Computed values

compound, symmetry, system, method, remark, result, experiment
Ti2V2O7, #12, -, r2SCAN, -, largest on-site spin moment 1.628 μB, -
(100)-oriented ZnNi8Ir2 surface, #12, thickness t = 12.2 Å, PBEsol+DMFT, -, largest long-lived d-shell local moment in the paramagnetic state 0.380 μB; largest instantaneous d-electron local moment 1.049 μB; mass enhancement m*/m 1.770, -
TiPt5P, P4/mmm, "neutral Ti interstitial, 28-atom cell", r2SCAN, -, largest atomic shift in the host crystal 0.104 Å, -
Pb2O3, -, "(001) film, about 9 Å thick, with Ge for the outermost Pb", r2SCAN, -, EA 5.46 eV, -
(100)-oriented WTa4 surface, #87, thickness t = 10.9 Å, r2SCAN+SOC, -, average DOS within approximately ±0.2 eV of the Fermi level 0.992 states/eV per atom, -
ordered TaW2.5Mo0.5N4, #1, "neutral tungsten vacancy defect (v_W) (site 2 of 5), 32-atom supercell, referenced to the pure elements", r2SCAN+SOC, doubtful: it includes the strain energy of another functional's geometry, E_form -2.16 eV, -
Al2MoTi, #44, -, PBEsol, -, Debye characteristic temperature from elastic data 440.1 K, -
(100)-oriented zircon-type thulium orthovanadate surface, -, thickness t = 3.5 Å, PBEsol+SOC, -, ionization potential (IP) 6.48 eV, -
Mg2CdZn2O5, C2, "neutral Zn vacancy, 30-atom cell", r2SCAN, -, mean outward relaxation of the nearest neighbours around the defect 0.259 Å; largest atomic shift in the host crystal 0.279 Å, -
Fe6MnGe6, #191, -, MACE-MPA-0 (machine-learned potential), without LO-TO splitting, top zone-centre optical mode 321 cm⁻¹, -
MnCa2Br6, #12, -, SCAN, doubtful, harmonic average of the effective mass of holes over crystal directions 1.158 m₀, -
(10-11)-oriented AlB2-type magnesium diboride surface, -, thickness t = 8.5 Å, HSEsol, -, computed bandgap energy 0.00 eV, "bulk MgB2 (P6/mmm): band gap = 0 eV (a metal, no gap)"
ScNbO4, Pnc2, "Sb substituting for Nb, 1 in 8", vdW-DF-cx, doubtful: it includes the strain energy of another functional's geometry, substitution energy 4.65 eV, -
CuIr3, #12, "neutral copper vacancy defect (v_Cu), 36-atom supercell, Ir-rich conditions", r2SCAN, -, E_form 1.54 eV, -
OsRb2F6, #225, -, r2SCAN, -, atomic volume 17.7 Å³/atom, -
(100)-oriented potassium sulfhydrate surface, #63, thickness t = 7.0 Å, mTASK, -, ionization potential (IP) 4.50 eV, -
AlIn5N3As3, #8, -, HSE06, -, average DOS within approximately ±0.4 eV of the Fermi level 0.036 states/eV per atom, -
(001)-oriented Ba2PN3 surface, #2, thickness t = 6.3 Å, PBEsol, -, ionization potential (IP) 1.40 eV, -
Ba2AuO2Br, R-3m, "Te substituting for Br, 1 in 4", PBEsol, -, substitution energy 3.10 eV, -
Zn2Ag2Ba, #139, "zinc-site mercury (Hg_Zn), on 1 of 10 sublattice sites", r2SCAN, -, substitution energy -0.43 eV, -
ZnCd5S2Te4, #1, -, DD-RSH-CAM, -, computed largest eigenvalue gap in the neighborhood of the Fermi level 1.634 eV; computed occupied-unoccupied gap 1.634 eV, -
In4Ba9, #2, "neutral barium vacancy defect (v_Ba) (3-fold site), 26-atom supercell, In-rich conditions", PBEsol, -, E_form 0.73 eV, -
PuCaO4, #166, -, PBEsol, -, lattice parameter a 3.836 Å; unit-cell edge length c 17.31 Å; calculated density 7.862 g/cc; mean nearest-neighbor separation 2.124 Å; min. internuclear distance 1.942 Å, -
Sc3S2, R-3m, "(11-20) surface, 3.6 Å film", HISS, doubtful: it includes the strain energy of another functional's geometry, surface energy σ 1.26 J m-2, -